Formula  Space group  Functional  Electron band mass [m_0]
tetragonal Cs₂NaLiSe₂  P4̄m2  DFT-PBEsol  0.25